Simulation summary

When L12 AlCu₃ in #221 is calculated with EAM (force field), the ΔE_mix vs. Fm3̄m Cu and Fm3̄m Al is -236.5 meV/atom.